Calculated properties

crystal; space group; case; functional; remark; result; experimental value
SrZnSn2; P2_1/m; (010) surface plane, thickness t = 11.3 Å; DFT-HSE06; -; calculated band gap Eg 0.00 eV; -
InGa3NAs3; Pm; neutral V(In), 32-atom supercell; HSEsol; -; density of electronic states g(E) within roughly 0.4 eV on either side of the Fermi level 0.206 states/eV per atom; -
Hf4CuAg3Ge8; I-42m; -; GAM; doubtful: it includes the strain energy of another functional's geometry; ΔEf -0.20 eV/atom; -
Ti3Pd4; I4/mmm; (001) surface plane, thickness t = 10.2 Å; DFT-HSE06; -; density of electronic states g(E) within roughly 0.2 eV on either side of the Fermi level 0.712 states/eV per atom; -
CaMgY2; P4mm; -; r2SCAN+SOC; -; density of electronic states g(E) within roughly 0.4 eV on either side of the Fermi level 1.288 states/eV per atom; -
Y2PbTe4; P-1; neutral H(i), 35-atom supercell, referenced to the pure elements; DFT-HSE06; doubtful: it includes the strain energy of another functional's geometry; defect formation energy 1.70 eV; -
K2CaSnO4; P2/m; neutral V(Sn), 32-atom supercell; r2SCANh; -; "calculated largest eigenvalue gap in the neighborhood of the Fermi level 2.169 eV; calculated HOMO-LUMO energy gap ΔEHL 0.503 eV; M_tot per cell 4 μB; maximum local spin moment 0.885 μB"; -
Rh2Al3; P-3m1; -; DFT-HSE06; -; density of electronic states g(E) within roughly 0.2 eV on either side of the Fermi level 0.491 states/eV per atom; -
TiCo5Al4; P4/mmm; (101) surface plane, thickness t = 5.6 Å; DFT-r2SCAN; doubtful; calculated band gap Eg 0.00 eV; -
Hf3C2N; P-3m1; (10-10) surface, 11.2 Å film; DFT-r2SCAN; -; work function Φ 4.43 eV; -
Mg2HfSnO6; R3; neutral Hf vacancy, 40-atom cell; r2SCAN+rVV10; -; "M_tot per cell 4 μB; maximum local spin moment 0.733 μB"; -
Cs2ThI6; -; (111) slab, thickness ≈ 14 Å, indices referred to the ordered cell; DFT-PBEsol; -; EA 2.77 eV; -
ordered Hf0.25Zr0.25Ti0.5N; P4mm; -; DFT-r2SCAN; -; ΔEf -1.89 eV/atom; -
Ni5As2; Ibam; -; DFT-HSE06; doubtful: it includes the strain energy of another functional's geometry; ΔEf -0.28 eV/atom; Ni5As2 (P63cm): formation enthalpy -251.1 kJ/mol (single crystal, 298.15 K)
ordered HgSe0.75S0.25; Cm; -; DFT-HSE06; doubtful: it includes the strain energy of another functional's geometry; mixing energy relative to HgSe and HgS in the P63mc structure 5.699 meV atom⁻¹; -
SrCaSi; F-43m; (110) surface plane, thickness t = 5.2 Å; GW (G0W0@r2SCAN); -; calculated minimum direct energy gap 1.420 eV; -
TaIrSi; F-43m; -; DFT-HSE06; -; "calculated largest eigenvalue gap in the neighborhood of the Fermi level 1.451 eV; calculated HOMO-LUMO energy gap ΔEHL 1.451 eV"; -
Nb4Mo3Cr; P4/mmm; (110) surface plane, thickness t = 9.0 Å; HSE12; -; calculated band gap Eg 0.00 eV; -
Nb2MoGe6; C222; -; DFT-PBEsol; -; bulk modulus B 165 GPa; -
MgAgBi; P4/nmm; (001) surface plane, thickness t = 6.9 Å; EV93; doubtful; work function Φ 3.19 eV; -
PdCu2Se4; Imma; neutral Se vacancy (next to 2 Cu and 2 Pd), 28-atom cell; rev-vdW-DF2; -; density of electronic states g(E) within roughly 0.4 eV on either side of the Fermi level 0.598 states/eV per atom; -
SrCaCu2P2; P-3m1; neutral Cu vacancy, 24-atom cell, from the pure elements; PET-OMat-S (machine-learned potential); -; defect formation energy 0.65 eV; -
MnGaGe; P4/nmm; Pb(Ga), substituted fraction x = 1/8; HISS; doubtful; M_tot per cell 33.17 μB; -
rocksalt ScS; Fm-3m; vanadium substitutional on Sc, substituted fraction x = 1/16; DFT-r2SCAN; -; "density of electronic states g(E) within roughly 0.4 eV on either side of the Fermi level 0.508 states/eV per atom; spin polarization near the Fermi level 0.63 %; M_tot per cell 2.599 μB; maximum local spin moment 2.465 μB"; -
Se2PtS6; C2/m; -; rev-vdW-DF2; -; calculated band gap Eg 0.74 eV; -
Sr2AgGeSi2; Fmmm; neutral V(Sr) (next to 2 Ag, 2 Ge and 8 Si), 24-atom supercell; DFT-PBEsol; -; density of electronic states g(E) within roughly 0.4 eV on either side of the Fermi level 0.343 states/eV per atom; -
ordered InP0.25As0.25Sb0.5; Amm2; -; DFT-HSE06; -; volume per atom 30.8 A^3/atom; -
ordered KSn2Se2.5S1.5; P1; -; DFT-HSE06; -; avg. NN distance (S) 2.379 Å; -
NaGaGeO4; I-4; neutral F(i), 35-atom supercell; DFT (LDA); -; "M_tot per cell 1 μB; maximum local spin moment 0.667 μB"; -
LaPtBi; P6_3mc; neutral V(La), 54-atom supercell; DFT-r2SCAN; -; "average displacement of first-nearest-neighbor atoms away from the defect site -0.075 Å; maximum host-atom displacement 0.399 Å"; -
LaAuO; P4/nmm; (101) surface plane, thickness t = 7.0 Å; DFT-PBEsol; -; ionization potential (IP) 4.00 eV; -
CuAu-ordered CuInS2; P-4m2; Au(In), substituted fraction x = 1/8; DFT-PBEsol; doubtful; "M_tot per cell 0.135 μB; maximum local spin moment 0.015 μB"; -